wurtzite ZnO, Pt<sub>Zn</sub>, charge -1, spin 1/2, about Cs symmetry by HSE06 → total net spin on oxygen atoms 0.30 electrons, total net spin on platinum atoms 0.61 electrons, total net spin on zinc atoms 0.09 electrons
m-ZrO<sub>2</sub>, V<sub>O</sub>–Ta<sub>Zr</sub> pair, charge 0, spin 1/2, on the O site with 4 Zr at a mean 2.21 Å, about C1 symmetry by HSE06 → total net spin on oxygen atoms 0.24 electrons, total net spin on tantalum atoms 0.62 electrons, total net spin on zirconium atoms 0.14 electrons
rutile TiO<sub>2</sub> (P4<sub>2</sub>/mnm, #136), Os<sub>Ti</sub>, charge +1, spin 3/2, about D2h symmetry by r2SCAN on HSE06 geometries → total net spin on oxygen atoms 0.93 electrons, total net spin on osmium atoms 1.89 electrons, total net spin on titanium atoms 0.18 electrons
rutile SnO2 (P42/mnm), Os on Sn's site, charge +3, spin 1/2, about D2h symmetry by DD-PBE0 on HSE06 geometries → total net spin on oxygen atoms 0.28 electrons, total net spin on osmium atoms 0.67 electrons, total net spin on tin atoms 0.05 electrons
α-quartz SiO2 (P3221), S on O's site next to Zr on Si's site, charge -1, spin 1/2, about C1 symmetry by HSE06 → total net spin on oxygen atoms 0.23 electrons, total net spin on sulfur atoms 0.06 electrons, total net spin on silicon atoms 0.07 electrons, total net spin on zirconium atoms 0.65 electrons
antiferrodistortive SrTiO<sub>3</sub>, Tc<sub>Ti</sub>, charge -1, spin 1, about C2h symmetry by DD-PBE0 on HSE06 geometries (remark: some of the distortion may be the host's own) → total net spin on oxygen atoms 0.48 electrons, total net spin on strontium atoms 0.00 electrons, total net spin on technetium atoms 1.68 electrons, total net spin on titanium atoms -0.16 electrons